Simulation summary

| Formula | Symmetry | Case | Theory | Remark | Result |
|---|---|---|---|---|---|
| monoclinic hafnia | - | chromium incorporated on the hafnium sublattice, charge +1, spin 1/2, about C1 symmetry, nucleus: O with 1 Cr at 2.07 Å and 3 Hf at 2.17 to 2.29 Å, 2.07 Å from the atom with the most spin | r²SCAN on HSE06 geometries | in a test radical the isotropic part was over 25% off the all-electron value | isotropic ¹⁷O hyperfine coupling a -1.37 MHz; axial ¹⁷O hyperfine coupling b (A∥ = a + 2b) 3.11 MHz |
| t-ZrO2 (112) slab in vacuum (P42/nmc, 8 cation layers) | - | Miller indices refer to a 3.6 × 3.6 × 5.2 Å cell, 1 O per 37 Å² cell on each surface replaced by 2 F each | LDA on r²SCAN+rVV10 geometries | not checked against measurements; it may have no barrier to the lower form; only metastable | surface energy (mean of both faces, relative to the crystal and free HF and H2O at 0 K) 0.48 J/m2; energy relative to the bulk monoclinic (P21/c) phase and free HF and H2O at 0 K 194.6 meV per cation; energy change from the bare film (per O replaced by 2 F, taking up HF and giving off H2O, negative if favorable) -3.030 eV; magnitude of the difference between its faces' vacuum levels 0.01 eV |
| one H atom captured in an O vacancy in a-InGaZnO_x (In:Ga:Zn = 1:2:1) | - | n-type limit (EF at the CBM), references ½O2 and ½H2 | HSE06 | a learned potential made the glass; not checked against measurements; some of its traps are shallow in r2SCAN, and may ionise in a larger cell | standard deviation over sites of the formation energy (charge -1) 0.53 eV |
| surface reaction N2H4(ads) → 2 NH2(ads) on Ru(0001) with 1.9 preadsorbed Cp ligands per nm² | - | simulation cell of 1.59 nm² in the surface plane | harmonic transition-state theory on optB88-vdW//rev-vdW-DF2 | the same calculation in rev-vdW-DF2 missed its lab check on clean surfaces' barriers | log10 of the forward rate constant in s⁻¹ (200 °C) 10.8; log10 of the forward rate constant in s⁻¹ (300 °C) 11.3; log10 of the forward rate constant in s⁻¹ (400 °C) 11.6; log10 of the backward rate constant in s⁻¹ (300 °C, per site at unit coverages) -6.3 |
| Hf0.5Zr0.5O2 (polar orthorhombic, No. 29) doped with Ga and Ta on 3.12% and 3.12% of the cation sites respectively | - | zero stress, one Hf15Zr15GaTaO64 special quasirandom structure (SQS) | r²SCAN+rVV10 | - | mean Bader charge of Ga 2.02 e; mean Bader charge of Hf 2.73 e; mean Bader charge of Zr 2.69 e; mean Bader charge of Ta 3.04 e; mean Bader charge of O -1.35 e |
| aqueous scission of the silicon–nitrogen bond in Si(NH2)3-N(CH3)2 (a molecular model for SiCN) by HF in the presence of H3O⁺ | - | with 3 extra waters treated explicitly, 1 mol L⁻¹ preassembled etchant, via an associative path other than the lowest path identified | ωB97M-V/C-PCM//B3LYP-D4 | this method missed its lab check; ωB97M-V's Si-N barriers are far below those from measured etch rates | Gibbs energy barrier at 25 °C (largest rise from the reactants or any minimum reached first) 51.4 kJ/mol |
| the gas-phase reaction SiF3(Me-amd) → SiF3 + Me-amd | - | Me-amd: N,N'-dimethylacetamidinato | a collision-limit estimate on ωB97M(2)//PBE0-D3(BJ) | not checked against measurements | log10 of an upper bound on the high-pressure rate constant in s⁻¹ (200 °C) -31.1; log10 of an upper bound on the high-pressure rate constant in s⁻¹ (300 °C) -22.2; log10 of an upper bound on the high-pressure rate constant in s⁻¹ (400 °C) -15.9 |
| single gas-phase pair of neutral Sc and Zr atoms | - | lowest state found, referenced to the free atoms | scalar-relativistic ωB97M-V | not checked against measurements | interaction energy (1.2 Å apart) 51.31 eV; interaction energy (1.3 Å apart) 32.89 eV; interaction energy (1.4 Å apart) 20.74 eV; interaction energy (1.5 Å apart) 12.48 eV; interaction energy (1.6 Å apart) 7.098 eV; interaction energy (1.8 Å apart) 1.680 eV |
| SiN(CH3)2 on Ni-terminated δ-Ni2Si(100), axes b < a < c | - | - | optB88-vdW//rev-vdW-DF2 | the same calculation in rev-vdW-DF2 missed its lab check | formation energy (against CH4(g), NH3(g), SiH4(g) and H2(g)) 0.28 eV |
| (10-10)-oriented wurtzite ZnO with 8.9 HBr/nm² adsorbed on a previously adsorbate-free surface | - | lateral cell area of 1.34 nm² | r²SCAN+rVV10 | a rebuilt layer, which a real surface needn't reach; from a provisional projection | mean H-O ICOHP (added H bonded to 1 O) -9.18 eV; mean H-O bond order ICOBI (added H bonded to 1 O) 0.74 |
| Si(111), with one H on each top Si atom, then modified (added H: 1.7 per nm²) | - | recoil ejection of SiH from the surface, 9.896 eV center-of-mass recoil of SiH along the outward normal, with its Si atom 1.50 Å below the highest atom and 3 Si-Si bonds to the substrate, cell area 1.15 nm², T = 0 K, one trajectory | r²SCAN molecular dynamics | - | kinetic energy of the SiH along the normal (at 6.73 fs) 9.09 eV; kinetic energy of the SiH along the normal (at 13.92 fs) 6.90 eV; kinetic energy of the SiH along the normal (at 22.43 fs) 4.30 eV; kinetic energy of the SiH along the normal (at 33.52 fs) 2.09 eV; kinetic energy of the SiH along the normal (at 47.79 fs) 0.99 eV; kinetic energy of the SiH along the normal (at 70.28 fs) 0.61 eV |
| CO at bare θ-TaN(0001) with Ta termination | - | undissociated, 1.12 molecules/nm² | RPA@PBEsol//r²SCAN+rVV10 | not checked against measurements; the surface is metastable, as it has a lower form | adsorption energy (negative if bound) -2.41 eV |
| oxygen vacancy in amorphous In–Ga–O (In:Ga = 3:1) | - | structure 5, 180 atoms per cell | r2SCAN | a learned potential made the glass; not checked against measurements | mean energy over all O sites, relative to the most stable form found (charge +2, each only locally relaxed) 1.76 eV; standard deviation of the energy over all O sites (charge +2, each only locally relaxed) 0.81 eV |
| the gas-phase reaction cod → cyclo[CH2CH2CHCHCH2CHCHCH] + H | - | cod: 1,5-cyclooctadiene | CCSD(T)//PBE0-D3(BJ) | not checked against measurements | reaction enthalpy at 298 K 358.7 kJ/mol |
| initially clean GaAs(110) after adsorption of 8.9 Cl atoms per nm² | - | removal of one surface atom as GaCl3(g), lateral cell area of 1.35 nm² | r²SCAN+rVV10 | not checked against measurements; a rebuilt layer, which a real surface needn't reach; an upper bound | removal energy (at the easiest site found, with any ligands taken from the surface) 0.89 eV |
| a-InGaZnO4 obtained at a quenching rate of 3 K ps⁻¹ | - | Ga atom (bonded to 4 O; 3.82 Å from the defect) at an O vacancy (charge +2; the missing O was bonded to 1 In, 1 Ga and 1 Zn; nearest metals Zn at 2.3 Å, Zn at 2.8 Å, Ga at 3.0 Å, Ga at 3.0 Å and In at 3.2 Å) | r2SCAN | such values missed their lab check; a learned potential made the glass | quadrupole coupling C_Q of ⁷¹Ga -16.1 MHz; field-gradient asymmetry η 0.65 |
| amorphous InGaZnO_x (In/Ga/Zn molar ratio 3/1/1) | - | O atom (bonded to 2 In and 2 Ga at 1.89 to 2.28 Å), melt-quench model no. 4, without defects | r2SCAN | such values missed their lab check; a learned potential made the glass | quadrupole coupling C_Q of ¹⁷O 1.67 MHz; field-gradient asymmetry η 0.76 |
| iridium monosilicide | Pnma, orthorhombic | interstitial hydrogen (H_i) diffusion, highest-energy TS for 3D migration, H coordination: 1 Ir + 2 Si | r2SCAN | - | Bader charge of H -0.08 e; Bader volume of H 2.9 Å³ |
| gaseous AsH2Me | - | name: methylarsine | binary-encounter-Bethe (BEB) theory on Hartree-Fock orbitals with an ωB97M-V threshold | not checked against measurements | total electron-impact ionization cross section at 10 eV 0.0821 Å²; total electron-impact ionization cross section at 12 eV 0.511 Å²; total electron-impact ionization cross section at 15 eV 1.51 Å²; total electron-impact ionization cross section at 20 eV 3.41 Å²; total electron-impact ionization cross section at 30 eV 5.91 Å²; total electron-impact ionization cross section at 50 eV 7.62 Å² |
| H interstitial in amorphous In-Ga-Zn-O (In:Ga:Zn = 2:2:1) | - | site mean | r2SCAN | a learned potential made the glass; not checked against measurements; some of its traps are shallow in r2SCAN, and may ionise in a larger cell | energy as a hydroxyl beside two trapped electrons less that as a hydride (charge -1) -0.51 eV |
| NH2CH2CH2NH2 adsorbed on Al/Ni-terminated NiAl(110) | - | - | detailed balance with unit sticking on optB88-vdW//rev-vdW-DF2 | the same calculation in rev-vdW-DF2 missed its lab check on binding energies | log10 of the desorption rate constant in s⁻¹ (200 °C) 2.4; log10 of the desorption rate constant in s⁻¹ (300 °C) 5.1; log10 of the desorption rate constant in s⁻¹ (400 °C) 7.0 |
| the gas-phase reaction La(iPr)3 → La(iPr)2 + iPr | - | - | a collision-limit estimate on ωB97M(2)//PBE0-D3(BJ) | not checked against measurements | log10 of an upper bound on the high-pressure rate constant in s⁻¹ (200 °C) -7.3; log10 of an upper bound on the high-pressure rate constant in s⁻¹ (300 °C) -2.5; log10 of an upper bound on the high-pressure rate constant in s⁻¹ (400 °C) 0.8 |
| In-doped layered hexagonal GaN (33.3% of cation sites, layers held flat) | - | pinned to the wurtzite polymorph's (0001) surface mesh, biaxial in-plane strain of +1%, cation disorder from a single Ga32In16N48 SQS | r2SCAN | not checked against measurements | energy relative to the wurtzite film 465.7 meV per formula unit |
| Si dangling bond (backed by three C) with N in place of the Si near the interface of Al2O3 on 4H-SiC(0001) | - | 0.9 Å into the 4H-SiC from its (0001) silicon-face interface with Al2O3 (interface 1) | r2SCAN | one site in one model; a metastable level in HSE06; the same calculation in HSE06 missed its lab check | transition level above valence band of 4H-SiC (0/-1) 2.50 eV |